DFT results

AcAsSe (Pnma) / r²SCAN / ρ 7.36 g/cm^3 / energy relative to competing phases -69 meV per atom / energy of cohesion 4.77 eV/atom